Simulation summary

Within r2SCAN+rVV10 shifted to the HSE06 gap, MnGeS₃ (space group P2₁/c) is found to have a direct absorption onset at α = 1 μm⁻¹ of 3.13 eV, a calculated offset of the absorption onset above the band gap of 0.28 eV, a direct absorption onset at α = 10 μm⁻¹ of 3.47 eV, a linear absorption coefficient (direct transitions, 589 nm) of 0.00 per μm and an ideal solar cell efficiency for a 0.5 μm thick absorber with direct absorption only of 3.0 %.
Rb₂ScIO₆ (space group R-3m) was studied in r2SCAN shifted to the HSE06 gap, where its direct absorption onset at α = 1 μm⁻¹ equals 4.32 eV, its calculated offset of the absorption onset above the band gap equals 0.62 eV, its direct absorption onset at α = 10 μm⁻¹ equals 4.65 eV, its linear absorption coefficient (direct transitions, 589 nm) equals 0.00 per μm and its ideal solar cell efficiency for a 0.5 μm thick absorber with direct absorption only equals 0.0 %.
Within r2SCAN shifted to the HSE06 gap, monoclinic LiYO₂ is found to have a direct absorption onset at α = 1 μm⁻¹ of 6.00 eV, a calculated offset of the absorption onset above the band gap of 0.20 eV, a direct absorption onset at α = 10 μm⁻¹ of 6.85 eV, a linear absorption coefficient (direct transitions, 589 nm) of 0.00 per μm and an ideal solar cell efficiency for a 0.5 μm thick absorber with direct absorption only of 0.0 %.
Rb₂CoI₄ (space group P2₁/m) was studied in r2SCAN+U+rVV10 shifted to the HSE06 gap, where its direct absorption onset at α = 1 μm⁻¹ equals 3.49 eV, its calculated offset of the absorption onset above the band gap equals 0.11 eV, its direct absorption onset at α = 10 μm⁻¹ equals 3.79 eV, its linear absorption coefficient (direct transitions, 589 nm) equals 0.00 per μm and its ideal solar cell efficiency for a 0.5 μm thick absorber with direct absorption only equals 1.3 %.
Within r2SCAN+U shifted to the HSE06 gap, MnP₄O₁₁ (space group P2₁/c) is found to have a direct absorption onset at α = 1 μm⁻¹ of 6.33 eV, a calculated offset of the absorption onset above the band gap of 1.05 eV, a direct absorption onset at α = 10 μm⁻¹ of 8.56 eV, a linear absorption coefficient (direct transitions, 589 nm) of 0.00 per μm and an ideal solar cell efficiency for a 0.5 μm thick absorber with direct absorption only of 0.0 %.
Within r2SCAN shifted to the HSE06 gap, ferroelectric rubidium dihydrogen orthophosphate is found to have a direct absorption onset at α = 1 μm⁻¹ of 7.79 eV, a calculated offset of the absorption onset above the band gap of 0.64 eV, a direct absorption onset at α = 10 μm⁻¹ of 8.97 eV, a linear absorption coefficient (direct transitions, 589 nm) of 0.00 per μm and an ideal solar cell efficiency for a 0.5 μm thick absorber with direct absorption only of 0.0 %.
Within r2SCAN+rVV10 shifted to the HSE06 gap, C₁₂H₂₄Cl₂CuMn₂N₄O₈ (space group P-1) is found to have a direct absorption onset at α = 1 μm⁻¹ of 5.78 eV, a calculated offset of the absorption onset above the band gap of 2.47 eV, a direct absorption onset at α = 10 μm⁻¹ of 6.76 eV, a linear absorption coefficient (direct transitions, 589 nm) of 0.00 per μm and an ideal solar cell efficiency for a 0.5 μm thick absorber with direct absorption only of 0.3 %.
Within r2SCAN+U shifted to the HSE06 gap, NaNiF₄ (space group P2₁/c) is found to have a direct absorption onset at α = 1 μm⁻¹ of 3.26 eV, a calculated offset of the absorption onset above the band gap of 0.02 eV, a direct absorption onset at α = 10 μm⁻¹ of 3.28 eV, a linear absorption coefficient (direct transitions, 589 nm) of 0.00 per μm and an ideal solar cell efficiency for a 0.5 μm thick absorber with direct absorption only of 2.5 %.
Within r2SCAN shifted to the HSE06 gap + spin-orbit coupling, KUTaO₆ (space group Imma) is found to have a direct absorption onset at α = 1 μm⁻¹ of 3.47 eV, a calculated offset of the absorption onset above the band gap of 0.22 eV, a direct absorption onset at α = 10 μm⁻¹ of 4.34 eV, a linear absorption coefficient (direct transitions, 589 nm) of 0.00 per μm and an ideal solar cell efficiency for a 0.5 μm thick absorber with direct absorption only of 1.3 %.
lanthanum yttriate (space group P2₁/m) was studied in r2SCAN shifted to the HSE06 gap, where its direct absorption onset at α = 1 μm⁻¹ equals 4.73 eV, its calculated offset of the absorption onset above the band gap equals 0.52 eV, its direct absorption onset at α = 10 μm⁻¹ equals 6.04 eV, its linear absorption coefficient (direct transitions, 589 nm) equals 0.00 per μm and its ideal solar cell efficiency for a 0.5 μm thick absorber with direct absorption only equals 0.0 %.
PbHgF6 (space group R-3) was studied in r2SCAN shifted to the HSE06 gap, where its direct absorption onset at α = 1 μm⁻¹ equals 3.68 eV, its calculated offset of the absorption onset above the band gap equals 0.60 eV, its direct absorption onset at α = 10 μm⁻¹ equals 4.66 eV, its linear absorption coefficient (direct transitions, 589 nm) equals 0.00 per μm and its ideal solar cell efficiency for a 0.5 μm thick absorber with direct absorption only equals 1.1 %.
CsVHP₃O₁₀ (space group C2/c) was studied in r2SCAN+U shifted to the HSE06 gap, where its direct absorption onset at α = 1 μm⁻¹ equals 5.14 eV, its calculated offset of the absorption onset above the band gap equals 1.68 eV, its direct absorption onset at α = 10 μm⁻¹ equals 5.31 eV, its linear absorption coefficient (direct transitions, 589 nm) equals 0.00 per μm and its ideal solar cell efficiency for a 0.5 μm thick absorber with direct absorption only equals 0.0 %.